water-induced Si–C bond rupture in a low-κ organosilicate modeled as a SiF3-CH3 cluster in aqueous solution, associative reaction in pure water with 4 more waters included explicitly by r²SCAN-D4/SMD//B3LYP-D4 (remark: this method missed its lab check; the change with temperature is unreliable) => log10 of the Eyring rate per bond in s⁻¹ (80 °C, in pure water) -8.2, log10 of the Eyring rate per bond in s⁻¹ (160 °C, in pure water) -6.1
amorphous SiOₓ with x = 1.75 (modelled as Si40O70), reaction Si-Si + HF → Si-F + H-Si of one molecule with one Si-Si bond, at one 2.32 Å bond picked as typical, with the attacked Si bonded to 3 O and 1 Si, and the leaving Si to 2 O and 2 Si at angles of 106°, 106° and 117° to the bond by r²SCAN+rVV10 (remark: this method missed its lab check on reaction energies; the glass is a bond-switching model) => free energy of reaction (each gas at 1 bar, 25 °C) -0.25 eV, free energy of reaction (each gas at 1 bar, 400 °C) 0.35 eV, free energy of reaction (each gas at 1 bar, 900 °C) 1.13 eV
silicon, N interstitial defect neighboring a N interstitial defect, lowest-energy configuration for each charge state by HSE06 => relaxation volume (charge 0) 13.5 Å³, slope of the formation energy with tensile biaxial strain in the (001) plane (charge 0, minimum over orientations) -204 meV/%, slope of the formation energy with tensile biaxial strain in the (001) plane (charge 0, maximum over orientations) 97 meV/%, slope of the formation energy with tensile strain under uniaxial stress along [110] (charge 0, minimum over orientations) -156 meV/%, slope of the formation energy with tensile strain under uniaxial stress along [110] (charge 0, maximum over orientations) 83 meV/%
monoclinic hafnium oxide, Zr diffusing interstitially, path: the lowest for long-range travel along one line, charge +2 by r²SCAN (remark: not checked against measurements) => migration barrier 2.37 eV
zinc-blende SiGe (F-43m), interstitial Zn, an ordered alloy, in its lowest form at each charge by DD-r²SCAN (remark: not checked against measurements) => transition level above valence band (+2/+1) 0.06 eV, pressure coefficient of the transition level's height above the valence band (+2/+1) -1 meV/GPa, pressure coefficient of the transition level's depth below the conduction band (+2/+1) -16 meV/GPa
In-Zn-O in the amorphous phase (In:Zn at. ratio 1:5), Zn atom (bonded to 4 O; 3.25 Å from the defect) at interstitial H (charge -1; as H on metal; nearest metals Zn at 1.6 Å, Zn at 1.7 Å, Zn at 2.4 Å, Zn at 2.6 Å and Zn at 3.1 Å) by HSE06 on r²SCAN geometries (remark: such values missed their lab check; a learned potential made the glass; usually not the lowest form at this charge) => quadrupole coupling C_Q of ⁶⁷Zn 16.7 MHz
one Zn atom on free-standing monolayer h-BN with a six-atom hole (one ring) whose 6 rim atoms each carry one H by RPBE on r²SCAN+rVV10 geometries (remark: not checked against measurements) => barrier to pass through the sheet from where it lands 1.55 eV
reaction Si2H6* → SiH3SiH2* + H* on Si-terminated CoSi2(111) precovered with 6.3 CH2CHCH2 per nm², 1.12 nm² surface supercell by harmonic transition-state theory on r²SCAN+rVV10//rev-vdW-DF2 (remark: the same calculation in rev-vdW-DF2 missed its lab check on clean surfaces' barriers; the surface itself rearranges; the search may have missed a lower arrangement of the layer; the barrier may be too low, as DFT didn't follow the whole path; a lower path may have been missed) => log10 of the forward rate constant in s⁻¹ (200 °C) -12.8, log10 of the forward rate constant in s⁻¹ (300 °C) -8.6, log10 of the forward rate constant in s⁻¹ (400 °C) -5.7, log10 of the reaction probability per collision from the gas (300 °C, if the layer doesn't block it) -20.7
In-Zn-O in the amorphous phase (In:Zn at. ratio 1:3), Zn atom (bonded to 4 O at 1.93 to 2.03 Å), non-defective cell, melt-quench realization 3 by LAK on r²SCAN geometries (remark: such values missed their lab check; a learned potential made the glass) => quadrupole coupling C_Q of ⁶⁷Zn 16.3 MHz
one added water molecule (whole or as two hydroxyls) in amorphous In-Ga-Zn oxide (In:Ga:Zn = 4:2:3), at a site beside a void where it rests at charge 0 as two hydroxyls, with O bonded to Zn at 2.12 Å, In at 2.18 Å, In at 2.21 Å, and O bonded to In at 2.19 Å, In at 2.25 Å, In at 2.43 Å, Fermi level at the conduction band minimum, against water vapour by r²SCAN (remark: a learned potential made the glass; not checked against measurements, and a related check on crystals missed; without dispersion; one site in one model) => formation energy (charge 0) -1.28 eV
H3O⁺-mediated Si–O bond hydrolysis in Si(OSiH3)3–OSiH3 (SiO2 cluster model) in aqueous solution, plus 3 explicit H2O, etchant conc. 1 M, proceeding associatively by r²SCAN-D4/SMD//B3LYP-D4 (remark: this method missed its lab check; the vibrations don't confirm a saddle; probably too high, as the hydronium must stay beside the bond) => Gibbs energy barrier at 25 °C (largest rise from the reactants or any minimum reached first) 98.8 kJ/mol, log10 of the Eyring rate per bond in s⁻¹ (25 °C, 1 mol/L of etchant) -4.5
tausonite (strontium titanate), B interstitial defect, growth conditions chosen to minimise the dopant's formation energy, B chemical potential -0.58 eV referenced to the element by r²SCAN with HSE06 band edges (remark: a lower state may be missing; not checked against measurements) => formation energy with Fermi level at valence band top (charge +3) -7.41 eV, formation energy with Fermi level in mid gap -2.42 eV
IGZO (P2/m), Li incorporated on the Zn sublattice neighboring Al incorporated on the Zn sublattice, cations ordered, energetically most favourable configuration at each charge by HSE06 (remark: not checked against measurements) => relaxation volume (charge +1, Fermi level at the valence band top) -4.1 Å³, relaxation volume (charge +1, Fermi level at the conduction band bottom) -0.4 Å³
ZB GaN containing 16.7% beryllium and 16.7% tin (cation basis), stress-free, Ga32Be8Sn8N48 SQS supercell, one configuration by PBEsol (remark: not checked against measurements) => lattice constant a 4.487 Å
otherwise clean Si0.75Ge0.25(001)-(2×1) coherently strained to Si (−1.0% strain), reaction Cl* + H* → HCl(g) (recombinative desorption) at neighbouring atoms of two dimers in one row (Si-Cl and Si-H), surface cell area 2.36 nm² by RPBE//r²SCAN+rVV10 (remark: not checked against measurements; one random arrangement of the alloy) => reaction energy (to the separated products) 2.04 eV, reaction energy (to the adsorbed products, before desorption) 2.03 eV, desorption energy of the gaseous product 0.02 eV
isolated neutral Li–Cu atom pair, lab energies for Li on stationary Cu, classical scattering off the repulsive wall of the lowest electronic state found by scalar-relativistic r²SCAN (remark: not checked against measurements) => nuclear stopping cross section (at 111 eV) 29.2 eV Å², nuclear stopping cross section (at 333 eV) 44.6 eV Å², nuclear stopping cross section (at 1109 eV) 60.4 eV Å², nuclear stopping cross section (at 3328 eV) 70.3 eV Å²
amorphous InGaZnO_x (In/Ga/Zn molar ratio 2/2/1), O atom (bonded to 1 In, 1 Ga and 1 Zn at 1.83 to 2.19 Å), non-defective cell, melt-quench realization 1 by r²SCAN (remark: such values missed their lab check; a learned potential made the glass; the sign means little, as η is near 1) => quadrupole coupling C_Q of ¹⁷O 5.21 MHz, field-gradient asymmetry η 0.92
TiO2:Ce (rutile, 1 Ce_Ti in 8 f.u.), stress-free, space group Cm, the ideal rutile cell's axes a ≤ b by PBEsol (remark: not checked against measurements; functionals disagree on how polar it is; the cell is polar, so this may be a frozen ferroelectric's response; undoped rutile TiO2 comes out much too soft; includes local shifts around the defects) => ionic polarization from formal charges 9.7 μC/cm²
(101)-oriented α-cristobalite SiO2 with 4.9 × 10¹⁴ surface Si-CH3 groups/cm², C atom (in C5H8O2; bonded to H and 2 C) of reacted acetylacetone (enol) (turned into C6H11O2 (with CH3 from the slab, on Si)), areal coverage of 0.61 per square nanometer by HSE06 ΔSCF on r²SCAN+rVV10 geometries (remark: not checked against measurements; other products may be lower) => core-level C 1s binding-energy shift (relative to C bonded to H and 2 C in gaseous Hacac) -1.39 eV
elementary step C2H5* → C2H4* + H* at the Al/Rh-terminated (110) surface of RhAl by RPBE//rev-vdW-DF2 (remark: not checked against measurements) => reaction energy (each species adsorbed separately) -0.33 eV
pseudomorphic Pt film on W(110), 1-ML overlayer by r²SCAN+rVV10 => work function 4.83 eV, shortest distance from the first layer to substrate W 2.68 Å, Bader charge per atom of the first layer -0.48 e, magnitude of the top layer's Hirshfeld spin moment per atom 0.00 μB, top layer's d-band centre relative to the Fermi level -2.98 eV
bare Ru(0001), reaction Hf(NMe2)4 → C8H23HfN4* + H* (by C-H scission; Hf(NMe2)4 = tetrakis(dimethylamido)hafnium) at a full inhibitor layer of hexamethyldisilazane (bound by SiMe3(NHSiMe3) → Si2C6H18N* + ½ H2; 1.9 per nm²), less one molecule per cell,, 1.57 nm² cell by r²SCAN+rVV10 (remark: not checked against measurements; other bonds change too) => transition-state energy (relative to the separated reactants) -2.25 eV, shift of the transition-state energy by the inhibitor (inhibited less uninhibited surface, each at its best site) 1.32 eV, reaction energy (from the separated reactants to the adsorbed products) -3.15 eV
cleavage of IrH(PF3)3* into IrH(PF3)2* and PF3* on IrSi(011) terminated by Si (axis convention b < a < c) by harmonic transition-state theory on r²SCAN+rVV10//rev-vdW-DF2 (remark: the same calculation in rev-vdW-DF2 missed its lab check on barriers) => log10 of the forward rate constant in s⁻¹ (200 °C) 2.2, log10 of the forward rate constant in s⁻¹ (300 °C) 4.2, log10 of the forward rate constant in s⁻¹ (400 °C) 5.6, log10 of the backward rate constant in s⁻¹ (300 °C, per site at unit coverages) -4.9
gas-phase dissociative ionization e⁻ + Sn(NMe2) → Sn + NMe2⁺ + 2 e⁻ by ωB97M-V//ωB97X-D3(BJ) (remark: not checked against measurements; an atom's spin-orbit lowering may be too small; a ground state's spin is unsure; the ion is taken intact, though it has a lower isomer) => thermochemical threshold energy at 0 K 11.29 eV
gaseous Ti(OtBu)2, name: bis(tert-butoxo)titanium by ωB97M-V without VV10//ωB97X-D3(BJ) (remark: not checked against measurements) => mean static electronic polarizability 23.8 Å³
tantalum (Im-3m), substitutional Mo solute on the Ta site at a coherent (112) twin boundary, translated along the interface relative to the ideal geometry by r²SCAN (remark: not checked against measurements) => segregation energy (on the site nearest the fault plane, negative if bound) 0.265 eV, segregation energy (on the lowest site near the fault, negative if bound) -0.003 eV
ordered Hf0.5Zr0.5O2 (P21), H incorporated on the O sublattice, chemically ordered alloy, host site 2a with 2 Zr/1 Hf/1 O coordination, d_avg = 2.21 Å by r²SCAN => Bader charge of the H atom (defect charge +1) -0.65 e, Bader charge of the H atom (defect charge 0) -0.71 e, Bader charge of the H atom (defect charge -1) -0.69 e
W (110), bare, reaction WOCl4 → WOCl* + Cl* + Cl* + Cl* (in which further bonds part too), surface cell area 1.13 nm², p = 10 Pa by transition-state theory on rev-vdW-DF2//r²SCAN+rVV10 (remark: this method missed its lab check on sticking probabilities; an upper limit; no saddle was found) => log10 of the reaction probability per collision (250 °C) 0.0
reaction HF + Nb(O)(OH)2(NHNb(O)(OH)2) → Nb(O)(OH)2(NH2) + Nb(O)F(OH)2 in aqueous solution, undissociated solutes at 1 mol L⁻¹ in pure water, no explicit solvent molecules by DLPNO-CCSD(T)/CBS//B3LYP-D4 plus ωB97M-V/SMD solvation (remark: checked against only a few measurements; the continuum hydrates HF too weakly) => Gibbs energy of reaction at 25 °C -103.2 kJ/mol
isolated neutral S–Ba atom pair, head-on impact, CM-frame energies, lowest electronic state obtained by scalar-relativistic ωB97M-V (remark: not checked against measurements) => distance of closest approach (at 1 eV) 1.896 Å, distance of closest approach (at 3 eV) 1.825 Å, distance of closest approach (at 10 eV) 1.659 Å, distance of closest approach (at 30 eV) 1.431 Å, distance of closest approach (at 100 eV) 1.138 Å, distance of closest approach (at 300 eV) 0.846 Å
aluminum nitride, Hf incorporated on the Al sublattice, direction-averaged, defect charge +1, carrier-phonon scattering not included by PBEsol (partly with r²SCAN force constants) + T-matrix and Boltzmann transport (remark: the same calculation in r2SCAN missed its lab check on dopants that give free carriers; the defect's scattering is probably a little low) => threshold defect concentration (lowering the lattice thermal conductivity at 300 K by 10%) 1.5e+18 cm⁻³, threshold defect concentration (lowering the lattice thermal conductivity at 300 K by 50%) 3.8e+19 cm⁻³
MoF6 + Zn → MoF5 + ZnF reaction with all species adsorbed on Mo(110) by harmonic transition-state theory on optB88-vdW//rev-vdW-DF2 (remark: the same calculation in rev-vdW-DF2 missed its lab check on barriers; only an estimate, as no saddle converged; further bonds break past the saddle) => log10 of the backward rate constant in s⁻¹ (300 °C, per site at unit coverages) -3.4